DFT results

| compound | space group | system | functional | ΔE_sub [eV] |
|---|---|---|---|---|
| MnTe | P63/mmc | Al substituting for Mn, 1 in 18 | DFT-PBEsol | 0.1 |